Computed values

formula & space group & system & theory & tensile surface stress averaged over directions [N/m] \\
\hline
VAuGa & P4/nmm & (101) surface, terminated by Au over V & r2SCAN & 0.5 \\
CaAu2Si2 & I4/mmm & (001) surface, ending in half a plane of Au over Si & r2SCAN & -0.8 \\
CaNiSiN & P4/nmm & (101) surface, ending in Ca over Ni & r2SCAN & -0.1 \\
Sc$_{4}$Bi$_{3}$Te & Cmmm & (201) surface, terminated by Sc$_{4}$Bi$_{3}$Te over Sc$_{4}$Bi$_{3}$Te & r2SCAN+rVV10 & 1.5 \\
CrO$_{2}$ & Pnma & (101) surface, terminated by O over O and CrO & r2SCAN & 0.4 \\
Y$_{6}$PtSe$_{2}$S$_{3}$ & C2/m & (11$\bar{2}$) surface, terminated by Y$_{6}$PtSe$_{2}$S$_{3}$ over Y$_{6}$PtSe$_{2}$S$_{3}$ & r2SCAN & 1.6 \\
(1 0 1) SrZnBi2 surface & #139 & terminated by a half layer of Bi over Bi and Zn & r2SCAN+rVV10 & 0.6 \\
tetra-auricupride (CuAu) & - & (101) surface, terminated by CuAu over CuAu & r2SCAN & 2.8 \\
TiAl3-type VPt$_{3}$ & - & (101) surface, terminated by a half layer of V over Pt & r2SCAN & 0.8 \\
fcc Cs & - & (110) surface, terminated by Cs over Cs & r2SCAN & 0.0 \\
Ag$_{6}$PtF$_{12}$ & R$\bar{3}$ & (0001) surface, terminated by 3 F over 3 F and 3 Ag & r2SCAN & 0.8 \\
YAg$_{2}$Zn$_{3}$ & P6/mmm & (10$\bar{1}$1) surface, terminated by a half layer of Zn over Ag & r2SCAN & 0.5 \\
Fe$_{3}$Ni$_{2}$Pd & Cmmm & (131) surface, terminated by Fe$_{3}$Ni$_{2}$Pd over Fe$_{3}$Ni$_{2}$Pd & r2SCAN & 2.0 \\
Co$_{9}$Si$_{4}$B$_{2}$ & I$\bar{4}$2m & (100) surface, terminated by 2 Co over 2 Si & r2SCAN & 2.1 \\
SrRhTeO$_{6}$ & P$\bar{3}$1c & (10$\bar{1}$0) surface, terminated by Te (out of RhTe) over a half layer of O, a half layer of O, Rh (out of RhTe) and Sr$_{2}$O$_{4}$ & r2SCAN & 0.7 \\
hollandite KV$_{4}$O$_{8}$ & - & (100) surface, terminated by a half layer of K over O & r2SCAN & 1.2 \\